Ga3AlNP3 in No. 25, germanium on the aluminum site, 1 in 4
functional: MACE-MPA-0 (machine-learned potential)
substitution energy: 1.39 eV

K5HBr4 in No. 139, rubidium on the potassium site (next to 6 Br), 1 in 15
functional: AM05
substitution energy: -0.01 eV

Ta2Mo3C2N3 in No. 156, niobium on the molybdenum site (site 1 of 3), 1 in 12
functional: DFT-HSE06
substitution energy: -1.36 eV

Ni4GeSi in No. 99, platinum on the nickel site (12-fold site), 1 in 16
functional: DFT-r2SCAN
substitution energy: 0.25 eV

Cd4Zn2S3Te3 in No. 156, gallium on the cadmium site (site 2 of 4), 1 in 12
functional: DFT-PBEsol
substitution energy: 0.91 eV

Rh2Al5 in No. 194, titanium on the rhodium site (12-fold site), 1 in 8
functional: r2SCAN-L
remark: doubtful: it includes the strain energy of another functional's geometry
substitution energy: 2.63 eV

Ti3AlC in No. 166, molybdenum on the aluminum site, 1 in 7
functional: DFT-r2SCAN
substitution energy: 1.56 eV

Ti4N2AsSb in No. 187, silicon on the arsenic site, 1 in 4
functional: LAK
remark: doubtful: it includes the strain energy of another functional's geometry
substitution energy: 0.92 eV

HfTi4NbN6 in No. 156, bismuth on the titanium site (site 1 of 4), 1 in 16
functional: DFT-HSE06
remark: doubtful: it includes the strain energy of another functional's geometry
substitution energy: 9.61 eV

L12 PdCu3 in Pm-3m, Bi substituting for Pd, 1 in 8
functional: PET-OMat-S (machine-learned potential)
substitution energy: 1.50 eV

NbCrN in No. 129, tungsten on the chromium site, 1 in 8
functional: r2SCAN+rVV10
substitution energy: -0.01 eV

Sc4Pt2PdAg in No. 166, hafnium on the scandium site (8-fold site), 1 in 16
functional: PET-OMAD-S (machine-learned potential)
substitution energy: 0.50 eV

hexagonal-diamond germanium, substitutional bismuth, 1 in 48
functional: DFT-PBEsol
remark: doubtful
substitution energy: 1.11 eV

Hf2TiSiO8 in No. 119, bismuth on the titanium site, 1 in 4
functional: DFT-r2SCAN
substitution energy: 8.66 eV

Cd3Zn3Se5Te in No. 8, aluminum on the cadmium site (site 2 of 3), 1 in 9
functional: r2SCAN+rVV10+SOC
remark: doubtful: it includes the strain energy of another functional's geometry
substitution energy: 0.71 eV

Au5Sn in No. 155, calcium on the tin site, 1 in 4
functional: r2SCAN+SOC
remark: doubtful
substitution energy: -2.08 eV